First-principles data

rhombohedral LuAuO2 (space group R-3m, #166)
functional: r2SCANh
high-frequency relative permittivity: 5.12
lowest zone-centre optical mode frequency: 82 1/cm
max. Gamma-point phonon frequency (incl. LO/TO splitting): 680 1/cm